Computed values

Q: What does r2SCAN give for Co3Pd (P63/mmc)?
A: The nearest-neighbour spacing d(Co–Co) is 2.43 Å and the Co–Pd nearest-neighbor distance is 2.59 Å.

Task: estimate the r2SCAN+rVV10 result for CeNpAsO (P2₁, no. 4).
Answer: occupation n_2p per O atom 4.6 and normalized first moment of the occupied O 2p projected density of states about E_F -5.59 eV